Computed values

Calculations on substitutional Cl at the O site in a-InGaZnO with In:Ga:Zn = 1:3:2 (charge +1, as a chloride ion, with Cl bonded to Ga at 2.24 Å, Zn at 2.47 Å) with r2SCAN (remark: a learned potential made the glass) yield an ω_max of the defect (harmonic, host fixed) of 297 cm^-1 and a QTAIM charge of that Cl atom of -0.64 e. Calculations on the reaction MoO2Cl2 → MoO2Cl* + Cl* at a full inhibitor layer of HCOOH (bound by HCOOH → CHO2* + ½ H2; 5.6 per nm²) on clean (100) surface of TiN (1.78 nm² slab cell, gas phase at 10 Pa) with transition-state theory on optB88-vdW//r2SCAN+rVV10 (remark: not checked against measurements; from a constrained structure, not a true saddle; other bonds change too; the inhibitors move aside, over an unknown barrier; the product can fall back, so it assumes a further step that takes 1 s; with estimated vibrations) yield a log10 of the net rate per site in s⁻¹ at 250 °C, ignoring competing reactions of -14.9, a log10 of the net rate per site in s⁻¹ at 400 °C, ignoring competing reactions of -14.6 and a log10 of the net rate per site in s⁻¹ at 550 °C, ignoring competing reactions of -14.5. Calculations on calcium incorporated on the gallium sublattice (Ca_Ga) in β-Ga2O3 [C2/m, #12] (lowest-energy structure taken separately for each charge) with HSEsol (remark: the supercell may bias an open shell's anisotropy; not checked against measurements) yield a strain derivative of the defect formation energy, dE_f/dε, for biaxial tension in the (001) plane, q = +1, EF at the VBM of -275 meV/% and a dE_f/dε (uniaxial stress ∥ [100], tensile ε > 0, q = +1, EF = E_VBM) of -71 meV/%. With ωB97M-V/SMD//B3LYP-D4 with 12 explicit outer waters, we obtain for the aqueous equilibrium CH4S ⇌ CH3S⁻ + H⁺ (ligand, in any protonation state: methanethiolate) (remark: the method's mean absolute error on like measurements is 1.1 log units; a structure keeps a stray imaginary mode) an acidity constant pK_a at 25 °C of 9.6 and a ΔrG⦵(25 °C) of 54.9 kJ mol⁻¹. With r2SCAN on r2SCAN+rVV10 geometries, we obtain for a C atom (in a molecule with no bond to the surface; bonded to 3 H and Hf; C-Hf 2.24 Å) of intact adsorbed HfCp2Me2 on a-SiO2 with OH coverage of 4.1 nm⁻² (θ = 0.69 nm⁻²) (remark: one small patch, and a learned potential made the glass; the surface is metastable, as it has a lower form) a net Bader charge of the carbon atom in the ground state of -0.42 e, a Q_Bader of C (final state, incl. core-hole charge) of -1.23 e and a screening electrons gained by the adsorbate with the core hole (Bader count, which overstates charge transfer) of 0.06. Calculations on anatase TiO2 with 2 Sc for Ti and 1 O vacancy in 8 formula units (lowest arrangement found, stress-free, space group P1, the ideal anatase cell's axes a ≤ b) with PBEsol on r2SCAN+rVV10 geometries (remark: not checked against measurements; the anatase cell is probably only metastable; the anatase cell is partly reconstructed) yield a mean Born dynamical charge of titanium in the a direction of 5.15 e, a mean Ti BEC along b of 4.82 e, a Born effective charge along c averaged over all Ti ions of 5.00 e, a mean Born dynamical charge of scandium in the a direction of 4.36 e, a mean Sc BEC along b of 4.11 e and a Born effective charge along c averaged over all Sc ions of 4.52 e. Calculations on Li2RhAl intermetallic [F-43m, #216] with PBEsol (remark: not checked against measurements) yield a total Fermi surface area, summed over both spins of 32.2 Å⁻², a Fermi velocity averaged over the Fermi surface of 8.39 ×10⁵ m/s and an electronic density of states at the Fermi energy, N(EF) of 0.318 states/(eV atom). Calculations on an isolated pair of neutral Cu and Ta atoms (lowest electronic state found, relative to the separate atoms) with scalar-relativistic CCSD(T) (remark: not checked against measurements; less sure, as one determinant describes the pair poorly) yield an E_int at R = 0.35 Å of 7519.2 eV and an E_int at R = 0.7 Å of 727.9 eV.